Calculated properties

Compound, Case, Method, Remark, Germanium-73 quadrupole coupling constant (QCC) [MHz], Site spin magnetisation (Voronoi-cell integration) [electrons]
argutite (germanium oxide), "vacancy on the Ge sublattice (V(Ge)), charge -1, spin 1/2, about Cs symmetry, nucleus: Ge with 6 O at 1.77 to 1.96 Å, 3.48 Å from the atom with the most spin, mean of 2 alike", PBEsol on HSE06 geometries, the state is in doubt, 42.4, 0.002